First-principles data

Crystal	Symmetry	experiment	Method	Remark	Formation energy [eV/atom]
Hf2ZnO	Cmcm	-	HSE06 hybrid DFT	-	-1.2
Cs2I3BrF2	I4mm	-	PET-MAD-S 1.6 (machine-learned potential)	-	-1.6
Ti2NbB4	Immm	-	DFT (PBEsol)	-	-1.0
LaSn	Pm-3m	-	r2SCAN meta-GGA	-	-0.7
Zr3TiSe	Pm-3m	-	N12	-	0.0
Pt5Ag	P-62m	-	DFT-LDA	doubtful: it includes the strain energy of another functional's geometry	0.1
InTi3Bi5	P6/mmm	-	PET-OMat-S (machine-learned potential)	-	-0.1
Sn3In2Se3Te3	C2/m	-	MACE-MPA-0 (machine-learned potential)	-	-0.3
NbPt5Pd2	I4/mmm	-	PET-OMAD-S (machine-learned potential)	-	-0.4
La3Au2Sn4	C2/m	-	DFT (PBEsol)	-	-0.8
Zr4Cu3	I4/mmm	-	PET-OMAD-S (machine-learned potential)	-	-0.1
beta-Ga2O3	C2/m	formation enthalpy -1105 kJ/mol	SCAN	doubtful: it includes the strain energy of another functional's geometry	-2.1
Cu2GaAlTe2Se2	C2	-	MACE-MPA-0+D3(BJ) (machine-learned potential)	-	-0.4
VTe2	P6_3mc	-	rev-vdW-DF2	-	-0.3
CaPd3Si2	P6/mmm	-	rMS-RPBEl	-	-0.8
SnTe2	P-6m2	-	r2SCAN+rVV10	-	0.0
C3Si5	Pmm2	-	r2SCAN meta-GGA	-	0.5
ZnIn2GeO6	P-3m1	-	DFT-LDA	doubtful: it includes the strain energy of another functional's geometry	-1.5
SrAgGa3	I4mm	-	r2SCAN meta-GGA	-	-0.4
MgZn2SeTe2	P3m1	-	DFT (PBEsol)	-	-0.6
ZrNi2Cu3	P6/mmm	-	RPA@r2SCAN	-	-0.2
CuGe2SeTe2	Imm2	-	PET-OMat-S (machine-learned potential)	-	-0.1
CsB3S5	P1	-	r2SCAN meta-GGA	-	-0.8
FeRhCu	P4/nmm	-	DFT (PBEsol)	-	0.1
K2AgYb3S6	C2/m	-	r2SCAN meta-GGA	doubtful	-1.7
AgScPt2Ga2	P-3m1	-	RPA@r2SCAN	-	-0.8
La2GaAl2Sn	P-6m2	-	DFT (PBEsol)	-	-0.6
RhSi2	Fm-3m	-	HSE06 hybrid DFT	-	-0.6
BaSrFeSbO6	F-43m	-	DFT (PBEsol)	-	-2.1
CsRbBr2I4	R-3m	-	DFT-LDA	-	-1.4
CoNi3Ge2	P3m1	-	r2SCAN meta-GGA	doubtful: it includes the strain energy of another functional's geometry	-0.2
Sr6IrO	P-31m	-	SevenNet-l3i5 (machine-learned potential)	-	-0.7